DFT results

CCSD(T)//ωB97X-D3(BJ) predicts that gaseous SeS2 (name: selenium disulfide) has a vertical ionization potential of 9.53 eV and an AEA of 2.60 eV.
PBE0-D3(BJ)//ωB97X-D3(BJ) gives gaseous PtMe (name: methylplatinum) (remark: not checked against measurements) a vertical ionization potential of 8.92 eV.
ωB97M-V//ωB97X-D3(BJ) gives gaseous Ge(GeH3)Cl3 (name: trichloro(germyl)germane) a vertical ionization potential of 10.57 eV.
r2SCAN-D4//ωB97X-D3(BJ) predicts that gaseous LaBr2(NH2) (name: amidodibromolanthanum) (remark: not checked against measurements) has a vertical ionization potential of 9.07 eV, an ionization energy (adiabatic) of 8.38 eV, a vertical electron affinity EA_v of 1.03 eV, an AEA of 1.10 eV and an E(neutral) − E(anion) at the anion's equilibrium geometry of 1.18 eV.